Calculated properties

crystal, space group, theory, result
Mn3In2Cl8, R-3m, r2SCAN+rVV10, elongation of the equilibrium shape 1; flatness of the equilibrium shape 2.14; share of the equilibrium shape on its main form of face 43 %; mean surface energy of the equilibrium shape 0.19 J/m²; formation energy of a 5 nm particle -1.389 eV per atom; sphericity of the equilibrium shape 0.85
Li2Ti4N5, C2/m, r²SCAN, elongation of the equilibrium shape 1.23; flatness of the equilibrium shape 1.05; share of the equilibrium shape on its main form of face 51 %; mean surface energy of the equilibrium shape 1.27 J/m²; formation energy of a 5 nm particle -1.394 eV per atom; sphericity of the equilibrium shape 0.85
Sr4Ca4Co5Fe3O24, P1, r²SCAN, elongation of the equilibrium shape 1.09; flatness of the equilibrium shape 1.01; share of the equilibrium shape on its main form of face 19 %; mean surface energy of the equilibrium shape 1.01 J/m²; formation energy of a 5 nm particle -1.986 eV per atom
rubidium copper selenide RbCuSe, Pnma, r2SCAN+rVV10, elongation of the equilibrium shape 1.14; flatness of the equilibrium shape 1.06; share of the equilibrium shape on its main form of face 54 %; mean surface energy of the equilibrium shape 0.29 J/m²; formation energy of a 5 nm particle -0.708 eV per atom; sphericity of the equilibrium shape 0.86
Ba6Os2ON6, R-3, r²SCAN, elongation of the equilibrium shape 1; flatness of the equilibrium shape 1.28; share of the equilibrium shape on its main form of face 30 %; mean surface energy of the equilibrium shape 0.58 J/m²; formation energy of a 5 nm particle -0.885 eV per atom; sphericity of the equilibrium shape 0.94
ordered Nd2Te0.5Se2.5, P21/m, r2SCAN+rVV10, elongation of the equilibrium shape 1.01; flatness of the equilibrium shape 1.11; share of the equilibrium shape on its main form of face 25 %; mean surface energy of the equilibrium shape 0.78 J/m²; formation energy of a 5 nm particle -1.976 eV per atom; sphericity of the equilibrium shape 0.93
Cs2RbMg3F9, R-3m, r2SCAN+rVV10, elongation of the equilibrium shape 1.54; flatness of the equilibrium shape 1; share of the equilibrium shape on its main form of face 59 %; mean surface energy of the equilibrium shape 0.51 J/m²; formation energy of a 5 nm particle -3.487 eV per atom; sphericity of the equilibrium shape 0.89
NdMo2Fe10, Immm, r²SCAN, elongation of the equilibrium shape 1.03; flatness of the equilibrium shape 1.02; share of the equilibrium shape on its main form of face 26 %; mean surface energy of the equilibrium shape 2.21 J/m²; formation energy of a 5 nm particle 0.337 eV per atom; sphericity of the equilibrium shape 0.96